## PdCo3SiGe3 [Cm]
DFT (r2SCAN) results
formation energy from the elements: -0.12 eV atom⁻¹

## NaLi2AcP2 [P-3m1]
MS1 results
formation energy from the elements: -0.98 eV atom⁻¹

## HfSi3Ge3C7 [Cm]
PET-OMAD-S (machine-learned potential) results
formation energy from the elements: 0.10 eV atom⁻¹

## Li2TeO4 [P4122]
SCAN results
formation energy from the elements: -1.75 eV atom⁻¹

## ScHfTe4 [P2/m]
vdW-DF-cx results
remark: doubtful: it includes the strain energy of another functional's geometry
formation energy from the elements: -0.92 eV atom⁻¹

## Pt2Ni2Cu5Al [C2]
SevenNet-l3i5 (machine-learned potential) results
formation energy from the elements: -0.22 eV atom⁻¹

## BaCaIrGa [R3m]
PET-OMat-S (machine-learned potential) results
formation energy from the elements: -0.42 eV atom⁻¹

## TaTeSe3 [Ama2]
DFT (r2SCAN) results
formation energy from the elements: -0.49 eV atom⁻¹

## BaMg6Ag3Au [P-6m2]
r2SCAN+D4 results
remark: doubtful: it includes the strain energy of another functional's geometry
formation energy from the elements: -0.27 eV atom⁻¹

## BaCuAgO2 [C2/c]
SevenNet-0 (machine-learned potential) results
formation energy from the elements: -1.28 eV atom⁻¹

## Na2LiCoH6 [Fm-3m]
DFT (LDA) results
remark: doubtful: it includes the strain energy of another functional's geometry
formation energy from the elements: -0.47 eV atom⁻¹

## FeTa2S6 [Cm]
r2SCAN+D3(BJ) results
formation energy from the elements: -1.03 eV atom⁻¹

## InGa4N4Sb [Imm2]
PET-OMat-S (machine-learned potential) results
formation energy from the elements: -0.18 eV atom⁻¹

## Ga2Al3P5 [Cm]
PET-OMat-S (machine-learned potential) results
formation energy from the elements: -0.55 eV atom⁻¹

## In4P3As [P3m1]
DFT-PBEsol results
formation energy from the elements: -0.19 eV atom⁻¹

## CoPt3Cu8Al2 [Pm]
MACE-MPA-0 (machine-learned potential) results
formation energy from the elements: -0.11 eV atom⁻¹

## Lu4SiCCl4 [P2/m]
r2SCAN+D3(BJ) results
formation energy from the elements: -1.77 eV atom⁻¹

## Sc3AgZn8 [P3m1]
PET-OMat-S (machine-learned potential) results
formation energy from the elements: -0.30 eV atom⁻¹

## Li2YLuS4 [I-4m2]
DFT-PBEsol results
formation energy from the elements: -1.88 eV atom⁻¹

## Ni5In [Cmmm]
GAM results
remark: doubtful: it includes the strain energy of another functional's geometry
formation energy from the elements: -0.02 eV atom⁻¹

## MgLi2SiSe4 [I-42m]
DFT-PBEsol results
formation energy from the elements: -0.95 eV atom⁻¹

## ScInTe3 [Cmc21]
rVV10 results
formation energy from the elements: -0.71 eV atom⁻¹

## SrCoRuGe2 [I-4m2]
hybrid DFT (HSE06) results
remark: doubtful: it includes the strain energy of another functional's geometry
formation energy from the elements: -0.38 eV atom⁻¹

## Ta3Nb2Au [Cmmm]
DFT (LDA) results
remark: doubtful: it includes the strain energy of another functional's geometry
formation energy from the elements: -0.05 eV atom⁻¹

## Ba2Al [C2/m]
DFT (r2SCAN) results
formation energy from the elements: -0.12 eV atom⁻¹

## NbRu2NiAl2 [Amm2]
DFT-PBEsol results
formation energy from the elements: -0.54 eV atom⁻¹

## K2Sr2Ge2O7 [P-3]
mBEEF results
formation energy from the elements: -2.26 eV atom⁻¹

## Pd4Ag3 [I4/mmm]
PET-OMat-S (machine-learned potential) results
formation energy from the elements: -0.05 eV atom⁻¹

## CuRh5Al9 [R3]
DFT-PBEsol results
formation energy from the elements: -0.75 eV atom⁻¹

## LaPdGe2 [Cmcm]
hybrid DFT (HSE06) results
remark: doubtful: it includes the strain energy of another functional's geometry
formation energy from the elements: -0.96 eV atom⁻¹

## CoCrP2 [Pmc21]
r2SCAN+rVV10 results
formation energy from the elements: -0.53 eV atom⁻¹

## Li2CaMgBr6 [R3]
DFT-PBEsol results
formation energy from the elements: -1.80 eV atom⁻¹